SbBN2 (space group R3m, No. 160) (in the unit cell of AlBN2) was studied in vdW-DF-C09, where its density of states within about 0.2 eV of the Fermi energy equals 0.140 states/eV per atom.

Within PBE, Zr2SiC3 (space group Cm, No. 8) is found to have a density of states within about 0.2 eV of the Fermi energy of 0.411 states/eV per atom.

Zr2MoRh3 (space group R-3m) was studied in PBE, where its density of states within about 0.2 eV of the Fermi energy equals 0.904 states/eV per atom.

ZrBaPI (space group R3m, No. 160) (ε_biax = -2.4% in the (10-10) plane) was studied in AM05 (remark: doubtful), where its density of states within about 0.2 eV of the Fermi energy equals 0.328 states/eV per atom.

Within r2SCAN, KBiRu2O6 (space group Imm2) (-4.5% uniaxial strain along [001], other dimensions held) is found to have a density of states within about 0.2 eV of the Fermi energy of 0.259 states/eV per atom, a spin polarization near the Fermi level of -96.93 %, a maximum site-projected spin moment of 1.389 μ_B and a longitudinal stress in uniaxial tension (+) or compression (−) of -14.05 GPa.

Within PBEsol, Sn4CuAu3 (space group P2/m, No. 10) is found to have a density of states within about 0.2 eV of the Fermi energy of 0.340 states/eV per atom.

Within PBEsol, AuBa2SbS4 (space group Pmmm, No. 47) (P = 1.5 GPa) (remark: doubtful) is found to have a density of states within about 0.2 eV of the Fermi energy of 0.316 states/eV per atom.

fcc antimony (space group Fm-3m, No. 225) was studied in LDA, where its density of states within about 0.2 eV of the Fermi energy equals 0.686 states/eV per atom and its average electron speed at the Fermi level equals 13.99 10⁵ m/s.